First-principles data

DFT (PBE) predicts that Ta substituting for W (site 1 of 3) in W3MoO12 (P4) (1 in 6) (remark: doubtful: it includes the strain energy of another functional's geometry) has an energy of substitution of -0.82 eV.